According to rev-vdW-DF2, the (110) surface of ZrSi2 (space group Fddd) (11.0 Å film) has a work function of 4.10 eV. In experiments on ZrSi2 (Cmcm), the work function is 3.95 eV. At the r2SCAN meta-GGA level, a (100)-oriented GePt2Si surface (space group Pmma, orthorhombic) (9.9 Å thick layer) shows a work function of 4.81 eV. At the DFT-LDA level, a two-dimensional (2D) nanosheet of HfSTe (space group P3m1, trigonal) (N = 2 layers) shows a work function of 4.96 eV. At the r2SCAN+rVV10 level, a (100)-oriented CuLaSb2 surface (space group P4/nmm, tetragonal) (8.7 Å thick layer) shows a work function of 3.79 eV. According to DFT-LDA, a (10-10)-oriented In3Ni2 surface (space group P-3m1, trigonal) (3.8 Å thick layer) has a work function of 4.22 eV. At the DFT (PBEsol) level, a sheet of SnGeH (with Cl for the outermost H) shows a work function of 6.28 eV. According to DFT (PBE), a (100)-oriented Al2NiZn surface (space group P21/m, monoclinic) (18.6 Å thick layer) has a work function of 4.12 eV. At the DFT (PBE) level, a (110)-oriented CsCl-type MnV surface (6.0 Å thick layer) (remark: doubtful) shows a work function of 4.54 eV. At the DFT (PBEsol) level, a (001)-oriented rocksalt GdN surface (19.7 Å thick layer) shows a work function of 2.90 eV. At the DFT (PBEsol) level, a (100)-oriented PtSi2Ti surface (space group Pmn21, orthorhombic) (8.0 Å thick layer) shows a work function of 4.46 eV. At the DFT (PBEsol) level, a (110) slab of Cu (ca. 11 Å thick, outermost copper exchanged for silver) shows a work function of 4.27 eV. At the DFT (PBEsol) level, a (11-20)-oriented C2SiZr surface (space group R3m, rhombohedral) (4.9 Å thick layer) shows a work function of 3.65 eV.